{"compound": "vanadium tetraphosphide", "space_group": "C2/c", "method": "PBEsol+DMFT", "maximum dynamically screened moment of a d shell in the paramagnetic state [μB]": 0.611, "largest instantaneous d-shell magnetic moment [μB]": 1.965, "quasiparticle mass renormalisation": 1.617}
{"compound": "Mn₃Fe₂Co₃", "space_group": "Pmm2", "method": "v2-sregTM", "remark": "doubtful", "average DOS within approximately ±0.4 eV of the Fermi level [states/eV per atom]": 1.099, "electron spin polarization in an energy window around EF [%]": 9.14, "maximum site-projected spin moment [μB]": 1.739}
{"compound": "PtAg5", "system": "(10-10) film, about 13 Å thick ({11-20} on the underlying hexagonal axes)", "method": "HISS", "average DOS within approximately ±0.2 eV of the Fermi level [states/eV per atom]": 0.216}
{"compound": "Hf₂NiSi₂", "space_group": "P4/mbm", "method": "HISS", "average DOS within approximately ±0.2 eV of the Fermi level [states/eV per atom]": 0.258}
{"compound": "Nb₂VWC₃", "space_group": "R3m", "method": "PET-MAD-S 1.6 (machine-learned potential)", "remark": "without LO-TO splitting", "highest phonon wavenumber at q = 0 (without LO–TO splitting) [1/cm]": 637}
{"compound": "NiPS", "space_group": "P21/c", "system": "(010) surface, 8.2 Å film", "method": "HSE12s", "average DOS within approximately ±0.2 eV of the Fermi level [states/eV per atom]": 0.174}
{"compound": "Pd7ZnAs2Te2", "space_group": "I4/mmm", "system": "neutral Te-on-As antisite, 24-atom cell, from the pure elements", "method": "HSE06", "remark": "doubtful: it includes the strain energy of another functional's geometry", "E_form [eV]": -0.05}
{"compound": "NaCrF6", "space_group": "Fm-3m", "system": "(001) surface, 12.2 Å film", "method": "r2SCAN+rVV10", "remark": "doubtful: the reference from which the result counts may be unsound", "surface energy [J/m^2]": 0.04}
{"compound": "Sc2AlSi2", "space_group": "P4/mbm", "system": "Cd substituting for Al, 1 in 6", "method": "HSE06", "average DOS within approximately ±0.4 eV of the Fermi level [states/eV per atom]": 0.267}
{"compound": "InAlSe₃", "space_group": "Cmc2₁", "system": "point defect Se_Al⁰, 30-atom supercell", "method": "r2SCAN+D4", "total spin moment per cell [μB]": 1, "maximum site-projected spin moment [μB]": 0.318}
{"compound": "IrO2", "space_group": "P42/mnm", "system": "(101) surface, 10.3 Å film", "method": "LDA", "average DOS within approximately ±0.2 eV of the Fermi level [states/eV per atom]": 0.567}
{"compound": "Zr₂Sn₃Se₁₀", "space_group": "C2/m", "method": "PET-OMat-S+D3(BJ) (machine-learned potential)", "V/N [A^3/atom]": 25.3}
{"compound": "Mg9LaY2", "space_group": "C2/m", "system": "neutral Mg-on-Y antisite, 36-atom cell", "method": "r2SCAN", "average outward relaxation of the first-neighbor shell around the defect [Å]": -0.002, "largest displacement of a host atom [Å]": 0.102}
{"compound": "KTaO3", "space_group": "R-3", "system": "neutral Li interstitial, 40-atom cell, from the pure elements", "method": "PBEsol", "E_form [eV]": 0.55}
{"compound": "Ag₂CuSn(100) surface", "space_group": "Pmmn", "system": "film thickness 9.2 Å", "method": "r2SCAN+D3(BJ)", "remark": "doubtful: it includes the strain energy of another functional's geometry", "surface energy [J/m^2]": 1.07}
{"compound": "LaFeIrSi₂", "space_group": "I4̄m2", "method": "r2SCAN", "E_form [eV atom⁻¹]": -0.79}
{"compound": "Zr₂RuGa₃(101̄0) surface", "space_group": "P6₃/mmc", "system": "film thickness 13.5 Å", "method": "PBEsol", "surface energy [J/m^2]": 1.66}
{"compound": "hcp metallic silver", "system": "point defect Li_Ag, 1 of 36 replaced", "method": "r2SCAN+SOC", "substitution energy E_sub [eV]": -0.47}
{"compound": "KCuTe(112̄0) surface", "space_group": "P6₃/mmc", "system": "film thickness 11.0 Å", "method": "PBEsol", "valence band maximum below the vacuum level [eV]": 3.95}
{"compound": "ordered Hf₀.₆Zr₀.₄S₀.₂Se₁.₈", "space_group": "Cm", "method": "r2SCAN+D3(BJ)", "hole effective mass mh* harmonically averaged over directions [m₀]": 0.574}
{"compound": "Mn5Si3-type Zr5Si3", "space_group": "P63/mcm", "system": "Li substituting for Si, 1 in 12", "method": "r2SCAN", "average DOS within approximately ±0.4 eV of the Fermi level [states/eV per atom]": 0.565}
{"compound": "Sc4PdNi3", "space_group": "R-3m", "method": "LDA", "average DOS within approximately ±0.2 eV of the Fermi level [states/eV per atom]": 0.693}
{"compound": "Cs₂ThI₆", "space_group": "P3̄m1", "method": "PET-MAD-S 1.6+D3(BJ) (machine-learned potential)", "E_form [eV atom⁻¹]": -1.92}
{"compound": "ordered CuIn₂.₅Ga₀.₅P₂S₂", "space_group": "I4̄2m", "method": "r2SCAN", "ρ_calc [g/cm3]": 4.672, "mean nearest-neighbour distance [Å]": 2.401, "cell parameter a [Å]": 5.704, "c lattice constant [Å]": 22.35, "average distance between In and its 4 nearest neighbours [Å]": 2.523, "average distance between Ga and its 4 nearest neighbours [Å]": 2.373}